Calculated properties

Q: What does PBEsol give for orthorhombic Al3BAs3Sb [Amm2] (-3% strain along [001], no Poisson relaxation)?
A: The energy difference ΔE with respect to the unstrained lattice is 7.480 meV atom⁻¹ and the longitudinal stress in uniaxial tension (+) or compression (−) is -3.665 GPa.

Task: estimate the r2SCAN result for Sc3AlIn2F14 [Imm2].
Answer: onset energy of strong light absorption (abs. coeff. 10/μm) 4.612 eV, reflectance (589 nm) 7.274 %, RI at 589 nm 1.739, Im(ñ) at 589 nm 0.000, RI at 193 nm 1.396 and Im(ñ) at 193 nm 0.890

Task: estimate the HSE06 result for cubic Ru7Co [Fm-3m] (biaxially strained by -1.6% in the (001) plane).
Answer: volume 12.7 Å³ per atom

Q: What does HSE06 give for monoclinic ordered Cd0.75Hg0.25Te [Pc]?
A: The E_f is -0.51 eV atom⁻¹.

Task: estimate the SevenNet-0 (machine-learned potential) result for RbZnCO3F [P-6m2].
Answer: volume 13.8 Å³ per atom

Task: estimate the OFR2 result for rhombohedral Mg2Lu2Pt3 [R-3m] (lattice fixed to that of Mg2Sc2Pt3).
Answer: DOS near EF (about ±0.2 eV) 0.450 states/eV per atom

Task: estimate the r2SCAN result for triclinic ordered ZnTe0.4S0.2Se0.4 [P1] (P1-ordered, unlike-pair fraction 61%).
Answer: volume 24.2 Å³ per atom

Task: estimate the HSE06 result for cubic EuMg2La [Fm-3m].
Answer: calculated Eg 0.00 eV

Q: What does SevenNet-0 (machine-learned potential) give for rhombohedral W4V3 [R-3m]?
A: The min. optical phonon freq. at Γ (imag. as negative) is 71.36 cm-1.

Q: What does PBEsol+DMFT give for MnPd2Ni6 [C2/m]?
A: The max. long-lived d moment (PM state) is 3.717 μB and the instantaneous d-shell moment (maximum over sites) is 3.846 μB.

Q: What does HSE06 give for trigonal In4NPAs2 [P3m1] (remark: doubtful: it includes the strain energy of another functional's geometry)?
A: The E_f is -0.08 eV atom⁻¹.

Q: What does PBEsol give for trigonal Sc3TiPd12 [P-3m1]?
A: The DOS near EF (about ±0.4 eV) is 0.786 states/eV per atom.

Task: estimate the r2SCAN+SOC result for monoclinic MnS6F2 [C2/m] (biaxially strained by -2.4% in the (010) plane).
Answer: net magnetic moment μ 0.56 μB/atom

Q: What does r2SCAN+D3(BJ) give for triclinic Pb4H6Cl10Si4 [P-1] (uniaxially strained by -2.4% along [100])?
A: The energy difference ΔE with respect to the unstrained lattice is 0.736 meV atom⁻¹ and the longitudinal stress in uniaxial tension (+) or compression (−) is -0.386 GPa.

Task: estimate the r2SCAN result for orthorhombic Ca3SiO [Imma] (biaxially strained by -4.5% in the (010) plane).
Answer: distance from silicon to the furthest atom in its first coordination sphere 3.431 Å and (010) out-of-plane strain 2.079 %

Task: estimate the r2SCAN result for LaSn2BiO6 [R-3].
Answer: electron band mass 0.84 m₀

Task: estimate the HSE06 result for Zr6PdSe2 [P-62m].
Answer: volume 19.9 Å³ per atom

Task: estimate the r2SCAN+D3(BJ) result for triclinic C18H10Cl2 [P-1] (remark: doubtful).
Answer: electron band mass 4.42 m₀

Task: estimate the HISS result for WCu4 [I4/m].
Answer: DOS near EF (about ±0.2 eV) 0.400 states/eV per atom

Q: What does r2SCAN give for LuFeNO [P4/mmm] (remark: doubtful)?
A: The Hill-averaged shear modulus GH is 90.78 GPa, the Hill-averaged Young's modulus is 230.6 GPa, the single-crystal elastic constant C44 is 66.50 GPa, the Hill-averaged Poisson ratio is 0.270, the longitudinal wave velocity of the polycrystalline aggregate is 5.608 km s⁻¹ and the aggregate shear-wave velocity VS is 3.147 km s⁻¹.

Task: estimate the PBEsol result for rhombohedral Ga3AlBP5 [R3m].
Answer: calculated Eg 0.74 eV

Q: What does LDA give for WSSe [P-6m2] (P-6m2 order with 0% unlike pairs) (remark: doubtful: it includes the strain energy of another functional's geometry)?
A: The total energy with respect to the P3m1-ordered phase is 1.994 meV atom⁻¹.

Q: What does HSE06 give for tetragonal K2NaGeOF5 [I4mm] (biaxially strained by +1.5% in the (110) plane)?
A: The electron band mass is 0.54 m₀.

Task: estimate the LDA (VWN) result for hexagonal Zr3PtNiZnAl3 [P-6].
Answer: calculated Eg 0.00 eV